DFT results

K2TeSe3 (Cc) by DFT-LDA (remark: doubtful: it includes the strain energy of another functional's geometry) → enthalpy of formation -0.67 eV per atom
Pb5Al6 (R-3c, No. 167) by DFT (PBEsol) → enthalpy of formation 0.34 eV per atom
SnCo2MnSc2 (P-3m1, No. 164) by r2SCAN meta-GGA → enthalpy of formation -0.29 eV per atom
InLiAg2Br2Cl4 (P1, No. 1) by r2SCAN+D4 (remark: doubtful: it includes the strain energy of another functional's geometry) → enthalpy of formation -1.19 eV per atom
Ru2ZrHfP2 (P-4m2, No. 115) by DFT-LDA (remark: doubtful: it includes the strain energy of another functional's geometry) → enthalpy of formation -0.63 eV per atom
ordered Sr0.5Ca0.5O (I4_1/amd, No. 141) by r2SCAN+D3(BJ) → enthalpy of formation -3.14 eV per atom
SnAu2GeTe4 (Fmm2, No. 42) by r2SCAN meta-GGA → enthalpy of formation -0.01 eV per atom
ordered InP0.5Sb0.5 (R3m, No. 160) by r2SCAN+SOC → enthalpy of formation -0.25 eV per atom
CdCsP (P-6m2, No. 187) by rSCAN → enthalpy of formation -0.43 eV per atom
Al3GaN3P (Cm, No. 8) by DFT-LDA (remark: doubtful: it includes the strain energy of another functional's geometry) → enthalpy of formation -0.97 eV per atom
LaHTeSe (Pm, No. 6) by RPA@r2SCAN (remark: doubtful: it includes the strain energy of another functional's geometry) → enthalpy of formation -1.14 eV per atom
WHfMo2S8 (P-6m2) by rev-vdW-DF2 → enthalpy of formation -1.12 eV per atom
HfScTa4 (F-43m) by DFT (PBEsol) → enthalpy of formation 0.18 eV per atom
VTaGe2Si2 (C2/m, No. 12) by r2SCAN+SOC → enthalpy of formation -0.20 eV per atom
Li2GeS3 (Cc) by DFT (PBEsol) → enthalpy of formation -0.92 eV per atom
Au3Cu (P63/mmc) by r2SCAN meta-GGA → enthalpy of formation -0.02 eV per atom; vs experiment: Au3Cu (phase not stated): formation enthalpy -16.1 kJ/mol (298 K)